Computed values

With r2SCAN-D4//ωB97X-D3(BJ), we obtain for the gas-phase dissociative electron attachment e⁻ + InMe(NHMe) → InMe + NHMe⁻ (remark: not checked against measurements) a thermochemical threshold at 0 K of 1.07 eV. With CCSD(T)//ωB97X-D3(BJ), we obtain for the CH2FCF + H⁺ + 2e⁻ channel in the electron ionization of gas-phase CH2FCHF (parent molecule: 1,2-difluoroethyl radical) (remark: not checked against measurements) a thermochemical threshold at 0 K of 17.39 eV. With B2GP-PLYP-D3(BJ)//ωB97X-D3(BJ), we obtain for the CF3⁺ + Te + 2e⁻ fragmentation channel of gas-phase Te(CF3) under electron ionization (remark: not checked against measurements) a thermochemical threshold at 0 K of 11.14 eV. With PBE0-D3(BJ)//ωB97X-D3(BJ), we obtain for the gas-phase dissociative electron attachment e⁻ + GeMe3(OAc) → GeMe2(OAc)⁻ + CH3 (remark: not checked against measurements) a thermochemical threshold at 0 K of 1.55 eV. With CCSD(T)//ωB97X-D3(BJ), we obtain for dissociative ionization of gaseous SO2Br2 by electron impact to give rearranged SO2Br⁺, neutral Br and 2 outgoing electrons (remark: not checked against measurements) a thermochemical threshold at 0 K of 11.47 eV. Calculations on the gas-phase dissociative ionization e⁻ + GeMe3(OH) → GeMe3⁺ + OH + 2 e⁻ with r2SCAN-D4//ωB97X-D3(BJ) (remark: not checked against measurements) yield a thermochemical threshold at 0 K of 10.76 eV. Calculations on the gas-phase dissociative ionization e⁻ + Ru(EtCp)Et(CO) → Ru(EtCp)(CO) + C2H5⁺ + 2 e⁻ with B2GP-PLYP-D3(BJ)//ωB97X-D3(BJ) (remark: not checked against measurements) yield a thermochemical threshold at 0 K of 11.25 eV. With PBE0-D3(BJ)//ωB97X-D3(BJ), we obtain for the gas-phase ion-pair formation e⁻ + OEt → C2H5⁺ + O⁻ + e⁻ (parent molecule: ethoxyl radical) (remark: not checked against measurements; a structure keeps a stray imaginary mode) a thermochemical threshold at 0 K of 10.79 eV. With PBE0-D3(BJ)//ωB97X-D3(BJ), we obtain for the gas-phase ion-pair formation e⁻ + AlMe3(CO) → AlMe2(CO)⁺ + CH3⁻ + e⁻ (remark: not checked against measurements) a thermochemical threshold at 0 K of 9.26 eV. Calculations on the gas-phase dissociative electron attachment e⁻ + W(CO)4 → W(CO)3⁻ + CO with ωB97M-V//ωB97X-D3(BJ) (remark: not checked against measurements) yield a thermochemical threshold at 0 K of 0.13 eV. With ωB97M-V//ωB97X-D3(BJ), we obtain for gas-phase dissociative electron capture by (CF3)2CHOH to give CF3 and the rearranged CF3CHOH⁻ anion (parent molecule: hexafluoroisopropanol) (remark: not checked against measurements) a thermochemical threshold at 0 K of 1.51 eV. Calculations on I-atom loss on electron ionization of gaseous CoI(CO) (products: Co(CO)⁺ + I + 2 e⁻) with r2SCAN-D4//ωB97X-D3(BJ) (remark: not checked against measurements) yield a thermochemical threshold at 0 K of 10.74 eV. With ωB97M-V//ωB97X-D3(BJ), we obtain for the electron-attachment-induced cleavage of vapor-phase AlH2F into neutral AlHF and the atomic hydrogen anion (remark: not checked against measurements) a thermochemical threshold at 0 K of 2.87 eV. Calculations on the gas-phase dissociative electron attachment e⁻ + SiHMe(OEt) → SiMe(OEt)⁻ + H with B2GP-PLYP-D3(BJ)//ωB97X-D3(BJ) (remark: not checked against measurements) yield a thermochemical threshold at 0 K of 2.21 eV. Calculations on the gas-phase dissociative ionization e⁻ + nPr → C2H5 + CH2⁺ + 2 e⁻ (parent molecule: propyl radical) with r2SCAN-D4//ωB97X-D3(BJ) (remark: not checked against measurements) yield a thermochemical threshold at 0 K of 14.53 eV. Calculations on the dissociative (e,2e) reaction of gas-phase SnI leading to I⁺ and atomic Sn with PBE0-D3(BJ)//ωB97X-D3(BJ) (remark: not checked against measurements; an atom's spin-orbit lowering may be too small) yield a thermochemical threshold at 0 K of 13.20 eV. Calculations on the gas-phase ion-pair formation e⁻ + Sb(OMe)2 → Sb(OMe)⁻ + OCH3⁺ (rearranged) + e⁻ with CCSD(T)//ωB97X-D3(BJ) (remark: not checked against measurements) yield a thermochemical threshold at 0 K of 8.89 eV. With r2SCAN-D4//ωB97X-D3(BJ), we obtain for the Ru(CO) + H⁺ + 2e⁻ channel in the electron ionization of gas-phase RuH(CO) (remark: not checked against measurements) a thermochemical threshold at 0 K of 16.44 eV. With B2GP-PLYP-D3(BJ)//ωB97X-D3(BJ), we obtain for the gas-phase ion-pair formation e⁻ + SeOCl → SeCl⁺ + O⁻ + e⁻ (remark: not checked against measurements) a thermochemical threshold at 0 K of 11.78 eV. With ωB97M-V//ωB97X-D3(BJ), we obtain for SiH(OH)2⁻ formation through loss of neutral OH in DEA to gaseous SiH(OH)3 (remark: not checked against measurements) a thermochemical threshold at 0 K of 4.61 eV. With r2SCAN-D4//ωB97X-D3(BJ), we obtain for the dissociative attachment process e + GaFCl → F + GaCl⁻ in the gas phase (remark: not checked against measurements) a thermochemical threshold at 0 K of 2.95 eV. With r2SCAN-D4//ωB97X-D3(BJ), we obtain for the gas-phase dissociative ionization e⁻ + ZrCl4(PH3) → ZrCl4 + PH3⁺ + 2 e⁻ (remark: not checked against measurements) a thermochemical threshold at 0 K of 10.06 eV. With CCSD(T)//ωB97X-D3(BJ), we obtain for the gas-phase dissociative electron attachment e⁻ + HfOI → HfO + I⁻ (remark: not checked against measurements) a thermochemical threshold at 0 K of -0.32 eV. Calculations on the gas-phase dissociative electron attachment e⁻ + SnCl2(NH3) → SnCl(NH3)⁻ (as loosely held pieces) + Cl with ωB97M-V//ωB97X-D3(BJ) (remark: not checked against measurements) yield a thermochemical threshold at 0 K of 3.28 eV.